First-principles data

ferroelectric Pca2_1 Hf₀.₅Zr₀.₅O₂(001) film sandwiched between Mo-terminated MoN(0001) electrodes under short-circuit conditions, single-domain ordered-alloy film of 8 cation layers, abrupt interfaces, NiAs-type MoN coherently strained to the film, cubic fluorite as the polarization reference by TASK on r2SCAN+rVV10 geometries (remark: not checked against measurements; the electrode is strained by up to 8.1%) -> out-of-plane electric field E_film (negative if opposed to the polarization P) 5.8 MV/cm
polar Pca2_1 ZrO₂(001) slab between the (0001) faces of two ruthenium electrodes shorted together, t = 8 cation layers, hcp Ru strained to film, monodomain, abrupt interfaces, P = 0 for cubic fluorite by r2SCAN+rVV10 (remark: not checked against measurements; the electrode is strained by up to 5.5%) -> out-of-plane electric field E_film (negative if opposed to the polarization P) 2.7 MV/cm
polar Pca2_1 HfO₂(001) slab between the (110) faces of two molybdenum electrodes shorted together, 8 cation planes thick, bcc Mo strained to fit the film, abrupt single-domain model, polarization counted from cubic fluorite, with 1/2 O removed for each outermost cation at its top interface, polarized away from the top interface by PBEsol on r2SCAN+rVV10 geometries (remark: not checked against measurements) -> out-of-plane electric field E_film (negative if opposed to the polarization P) 4.2 MV/cm
polar Pca2_1 Hf₀.₅Zr₀.₅O₂(111) slab between the (0001) faces of two ruthenium electrodes shorted together, 6 cation planes thick, ordered alloy, hcp Ru strained to fit the film, abrupt single-domain model, polarization counted from cubic fluorite, with Mg in place of all the outermost cations and 1 O removed for each outermost cation at its top interface, polarized away from the top interface by RPBE on r2SCAN+rVV10 geometries (remark: not checked against measurements) -> out-of-plane electric field E_film (negative if opposed to the polarization P) -6.2 MV/cm
(100) slab of the tetragonal P42/nmc polymorph of Hf₀.₅Zr₀.₅O₂ between short-circuited Ir(110) capacitor plates, 8 cation planes thick, ordered alloy, clamped to the polar phase's lattice, pseudocubic indices, fourfold axis in the plane along the polar phase's long axis, fcc Ir strained to fit the film, abrupt single-domain model by r2SCAN+rVV10 (remark: not checked against measurements) -> through-thickness electric field in the film (absolute value) 0.0 MV/cm
a shorted capacitor of polar (Pca21) HfO2 (001) between Ti-ended TiN(111) electrodes, 8 cation planes thick, rock-salt TiN strained to fit the film, abrupt single-domain model, polarization counted from cubic fluorite, with 1 O removed for each outermost cation at its top interface, polarized toward the top interface by PBEsol on r2SCAN+rVV10 geometries (remark: not checked against measurements) -> out-of-plane electric field E_film (negative if opposed to the polarization P) -3.1 MV/cm
capacitor at V = 0 (film: wurtzite Al₀.₆₇Sc₀.₃₃N (0001), both electrodes: TiN (111) with Ti termination), 8 cation monolayers, minority cation in zigzag chains, rock-salt TiN adapted to the film's in-plane lattice, sharp single-domain model, top contact with its interfacial metal plane replaced by Ta, polarization pointing from the top interface toward the bottom by r2SCAN+rVV10 (remark: not checked against measurements; the electrode is strained by up to 5.6%; an electrode reconstructed) -> out-of-plane electric field E_film (negative if opposed to the polarization P) 5.8 MV/cm
polar Pca2_1 Hf₀.₅Zr₀.₅O₂(001) slab between the (110) faces of two tungsten electrodes shorted together, 8 cation layers, chemically ordered alloy, body-centered cubic W strained into lattice match with the film, sharp-interface monodomain model, P relative to Fm-3m fluorite, top-interface O excess of 1/6 per terminating cation, polarized from top to bottom by RPBE on r2SCAN+rVV10 geometries (remark: not checked against measurements) -> out-of-plane electric field E_film (negative if opposed to the polarization P) 2.5 MV/cm
a shorted capacitor of polar (Pca21) HfO2 (111) between Ru(0001) electrodes, 6 cation planes thick, hcp Ru strained to fit the film, abrupt single-domain model, polarization counted from cubic fluorite, with 1/2 O removed and 1/2 N added for each outermost cation at its top interface, polarized away from the top interface by LDA on r2SCAN+rVV10 geometries (remark: not checked against measurements) -> out-of-plane electric field E_film (negative if opposed to the polarization P) 1.8 MV/cm
PbZr₀.₅Ti₀.₅O₃(001) thin-film capacitor (polar tetragonal P4mm phase) with TiC(001) electrodes at zero bias (short circuit), 16 cation planes thick, ending in (Zr,Ti)O2 below and PbO above, ordered alloy, rock-salt TiC strained to fit the film, abrupt single-domain model, polarized away from the top interface by TASK on r2SCAN+rVV10 geometries (remark: not checked against measurements; the electrode is strained by up to 7.7%; carriers spilled into the film in r2SCAN+rVV10, so barriers and fields reflect a pinned band edge, not the interface) -> out-of-plane electric field E_film (negative if opposed to the polarization P) -5.7 MV/cm
ferroelectric Pca2_1 Hf₀.₅Zr₀.₅O₂(001) film sandwiched between Ta-terminated TaN(111) electrodes under short-circuit conditions, thickness: 10 cation planes, alloy: ordered, electrodes: TaN (B1) strained to the film, model: abrupt single-domain, P reference: cubic fluorite by PBEsol on r2SCAN+rVV10 geometries (remark: not checked against measurements; an electrode reconstructed) -> out-of-plane electric field E_film (negative if opposed to the polarization P) 3.1 MV/cm
capacitor at V = 0 (film: wurtzite Al₀.₇₅Y₀.₂₅N (0001), both electrodes: HfN (111) with Hf termination), single-domain film of 8 cation layers, zigzag-chain ordering of the minority cation, abrupt interfaces, rocksalt HfN coherently strained to the film by LDA on r2SCAN+rVV10 geometries (remark: not checked against measurements) -> out-of-plane electric field E_film (negative if opposed to the polarization P) 2.7 MV/cm